Within r2SCAN, MgRu3Si2 (P4/mmm) is found to have an average Mg Bader charge of 1.58 e, an average Ru Bader charge of -1.10 e and an average Si Bader charge of 0.86 e.